First-principles data

Q: What does HSE06 give for KCo(HCO2)3 [P6322, no. 182]?
A: The computed band-gap energy is 4.91 eV.

Q: What does HSE06 give for Ba9Ge4O [I4/m, no. 87]?
A: The computed band-gap energy is 0.43 eV.

Q: What does HSE06 give for MnPaSe3 [Cmcm]?
A: The computed band-gap energy is 1.05 eV.

Task: estimate the HSE06 result for the barium telluride Ba3Te2 [R-3m, no. 166].
Answer: computed band-gap energy 0.00 eV

Task: estimate the HSE06 result for the manganese iron sulfide Mn3FeS4 [P-43m, no. 215].
Answer: computed band-gap energy 2.01 eV

Task: estimate the HSE06 result for ScIr3 intermetallic [I4/mmm, no. 139].
Answer: computed band-gap energy 0.00 eV

Task: estimate the HSE06 result for Fe2As3S [Pm, no. 6].
Answer: computed band-gap energy 0.00 eV

Task: estimate the r2SCAN+rVV10 result for Al2GeCl8 [C2/m, no. 12].
Answer: computed band-gap energy 4.00 eV

Task: estimate the HSE06 result for Fe2O7C2 [C2/c, no. 15].
Answer: computed band-gap energy 4.04 eV

Q: What does GW (G₀W₀@r2SCAN) give for SrZnC2N4 [Cmcm, no. 63]?
A: The computed band-gap energy is 5.35 eV.

Task: estimate the HSE06 result for NiTlP3O9 [R3, no. 146].
Answer: computed band-gap energy 5.88 eV

Q: What does HSE06 give for RbInAs [C2/m]?
A: The computed band-gap energy is 0.91 eV.

Task: estimate the HSE06 result for the bismuth molybdenum fluoride BiMo2F11 [Ibam, no. 72].
Answer: computed band-gap energy 2.87 eV

Q: What does HSE06 give for LaCrO4 [I41/amd]?
A: The computed band-gap energy is 2.24 eV.

Task: estimate the r2SCAN+rVV10 result for XeTe4O4F20 [P-1, no. 2].
Answer: computed band-gap energy 3.52 eV

Task: estimate the r2SCAN+rVV10 result for CrCsP2Se4S3 [C2, no. 5].
Answer: computed band-gap energy 1.89 eV

Q: What does HSE06 give for the lanthanum aluminum selenide La3AlSe2 [Immm, no. 71]?
A: The computed band-gap energy is 0.00 eV.

Q: What does HSE06 give for the barium strontium indium oxide BaSr2In2O6 [I4/mmm, no. 139]?
A: The computed band-gap energy is 2.11 eV.

Q: What does r2SCAN+rVV10 give for MgGa2Cl8 [C2/c]?
A: The computed band-gap energy is 4.69 eV.

Task: estimate the HSE06 result for the americium tantalum oxide Am2Ta2O7 [Fd-3m, no. 227].
Answer: computed band-gap energy 0.00 eV

Q: What does HSE06 give for the potassium calcium manganese chloride KCa2MnCl8 [P2/m, no. 10]?
A: The computed band-gap energy is 2.10 eV.

Task: estimate the HSE06 result for K2NiP2 [Cmcm].
Answer: computed band-gap energy 1.85 eV

Q: What does HSE06 give for C2N3S3 [P21/c]?
A: The computed band-gap energy is 1.56 eV.

Q: What does HSE06 give for La6SbAs3P2 [C2/m, no. 12]?
A: The computed band-gap energy is 0.00 eV.